At the HSEsol level, Th1 Zn4 (space group I4/mmm) shows an electronic DOS in a window of about ±0.2 eV centered on the Fermi energy of 0.375 states/eV per atom.
At the r2SCAN level, Ge2 Ni3 (0001) (space group R-3m) (12.2 Å thick) shows an electronic DOS in a window of about ±0.2 eV centered on the Fermi energy of 0.593 states/eV per atom.